Computed values

[Ce(O2)(H2O)6]²⁺ complex in water, distorted dodecahedral, singlet, ligand bound by 2 O; ligand, in any protonation state: peroxide
functional: ωB97M-V/SMD//B3LYP-D4 with no outer waters
remark: a structure keeps a stray imaginary mode
Ce–O(ligand) WBI: 1.07
minimum Ce–water Wiberg bond order: 0.33
highest WBI among the Ce–H2O bonds: 0.38